When Co5IrNb2 (Amm2) is calculated with GGA-PBEsol, the ρ(300 K) is 14.1 μΩ-cm.
We ran GGA-PBEsol on Al3Zn (Cmmm) and found that its ρ(300 K) is 4.2 μΩ-cm.
We ran GGA-PBEsol on Al8CuTiW2 (P312) and found that its ρ(300 K) is 125.9 μΩ-cm.
When Lu2BaAs2 (I4/mmm) (constrained to the BaSc2As2 lattice) is calculated with r2SCAN meta-GGA, the ρ(300 K) is 70.0 μΩ-cm.
We ran r2SCAN meta-GGA on TiSi4TaC6 (P3m1) (+2.4% biaxial strain in the (10-10) plane) (remark: doubtful) and found that its ρ(300 K) is 183.4 μΩ-cm.
We ran r2SCAN meta-GGA on Zn5Mg (R32) and found that its ρ(300 K) is 10.6 μΩ-cm. In experiments on Zn5Mg (phase not stated), the resistivity is 23.697 μΩ cm (polycrystal, 313 K, electrical conductivity, deformed sample).
When Ti4BN3 (Pm-3m) is calculated with GGA-PBEsol, the ρ(300 K) is 22.9 μΩ-cm.
When SnGaLa2 (Amm2) is calculated with r2SCAN meta-GGA, the ρ(300 K) is 96.4 μΩ-cm.
We ran GGA-PBEsol on GaP3 (R-3m) and found that its ρ(300 K) is 69.2 μΩ-cm.
We ran r2SCAN meta-GGA on NbW4MoC6 (P-6m2) and found that its ρ(300 K) is 22.1 μΩ-cm.
We ran GGA-PBEsol on CoNb2Si2 (Immm) and found that its ρ(300 K) is 30.0 μΩ-cm.
We ran GGA-PBEsol on Zn2RhTi3 (P4mm) and found that its ρ(300 K) is 80.5 μΩ-cm.